crystal  space group  system  functional  remark  result
Cd6SSe5  Cmmm  neutral Cd vacancy (site 4 of 4), 24-atom cell  HSE06 hybrid DFT  -  density of states N(E) averaged over approximately EF ± 0.4 eV 0.459 states/eV per atom
Y₄Rh  I-42d, #122  -  HSE06 hybrid DFT  doubtful  density of states N(E) averaged over approximately EF ± 0.4 eV 0.761 states/eV per atom; spin polarization near the Fermi level 7.93 %; highest spin magnetic moment among all atomic sites 0.081 μB
Ru₃CuAl₆  C2, #5  Mn replacing Cu, 1 in 4  rev-vdW-DF2  doubtful: it includes the strain energy of another functional's geometry  substitution energy -0.39 eV
W₂FeB₂  P4/mbm, #127  -  DFT (PBEsol)  -  density of states N(E) averaged over approximately EF ± 0.4 eV 0.520 states/eV per atom; spin polarization near the Fermi level -32.72 %; highest spin magnetic moment among all atomic sites 1.506 μB
MgLa3In12  P4/mmm  Hf substituting for La (site 1 of 2), 1 in 6  SG4  doubtful: it includes the strain energy of another functional's geometry  substitution energy 1.82 eV
Mo₄Cr₃  I4/mmm, #139  Fe replacing Cr (8-fold site), 1 in 15  rMS-RPBEl  -  density of states N(E) averaged over approximately EF ± 0.4 eV 0.760 states/eV per atom; spin polarization near the Fermi level 3.20 %; net magnetic moment of the simulation cell (spin only) 2.362 μB; highest spin magnetic moment among all atomic sites 2.188 μB
HfTi₂C₃  I4/mmm, #139  (110) surface plane, 13.3 Å film  BEEF-vdW  doubtful: it includes the strain energy of another functional's geometry  specific surface energy 1.64 J/m²
Ag₇Al  Fm-3m, #225  Sn replacing Al, 1 in 4  DFT-LDA  -  density of states N(E) averaged over approximately EF ± 0.4 eV 0.260 states/eV per atom
V₂FeNiSn₂  I-42d, #122  (110) surface plane, 6.1 Å film  MACE-MPA-0 (machine-learned potential)  -  specific surface energy 1.42 J/m²
ZrIr₄Sn₆  -  thin (001)-oriented layer, about 10 Å thick (on the ordered crystal's own axes)  r2SCAN meta-GGA  -  electron work function 4.71 eV
LiThNSe  R-3m, #166  -  EV93  -  calculated largest gap near EF 2.102 eV; calculated HOMO-LUMO gap 2.102 eV
Cs₂NaTiCl₆  -  thin (110)-oriented layer, about 11 Å thick  DFT (PBEsol)  -  electron work function 3.89 eV
Ti2SiAsTe2  -  neutral Te vacancy in a sheet, 24-atom cell  r2SCAN meta-GGA  doubtful  electron work function 4.63 eV
Ti₄C₂GeSn  P-6m2, #187  In replacing Sn, 1 in 4  r2SCAN meta-GGA  -  a 3.124 Å; lattice parameter c 13.35 Å; mean dopant-site bond length (CN = 12) 3.046 Å; volumetric strain based on volume per atom 0.112 %
MgZn4Se5  I-4  (100) surface, 4.5 Å film  DFT (PBEsol)  -  VBM depth below vacuum 5.88 eV
NbCoSi  P4/nmm, #129  (001) surface plane, 18.5 Å film  r2SCAN+rVV10  -  density of states N(E) averaged over approximately EF ± 0.2 eV 0.446 states/eV per atom
AuPd₂InSn₂  P-3m1, #164  (11-20) surface plane, 6.8 Å film  r2SCAN+SOC  -  electron work function 4.48 eV
Cs4Co2SeS3F2  Cm  -  r2SCAN+rVV10  doubtful  harmonic average of the effective mass of holes over crystal directions 2.016 m_e
Mg2Cd5STe6  Cm  neutral S interstitial, 28-atom cell  HSE06 hybrid DFT  -  calculated largest gap near EF 2.050 eV; calculated HOMO-LUMO gap 2.050 eV
MgLaRu  P-62m, #189  (10-10) surface plane, 18.8 Å film  HSE06 hybrid DFT  -  calculated bandgap 0.00 eV
MgCd₃Zn₂O₆  R3, #146  Al replacing Mg, 1 in 4  HSE06 hybrid DFT  -  calculated largest gap near EF 1.615 eV; calculated HOMO-LUMO gap 0.000 eV
La₄O  R-3m, #166  N replacing O, 1 in 7  DFT (PBEsol)  -  substitution energy 3.11 eV
LiNbO₂  P6₃/mmc, #194  Co replacing Nb, 12.5% Co  DFT (PBEsol)  doubtful: the moment doesn't fit the electron count, so bands are partly filled on this k-mesh  net magnetic moment of the simulation cell (spin only) 3.625 μB; highest spin magnetic moment among all atomic sites 2.268 μB
Hf₂GaN  R-3m, #166  Pb replacing Hf, 1 in 14  PET-OMAD-S (machine-learned potential)  -  substitution energy 2.95 eV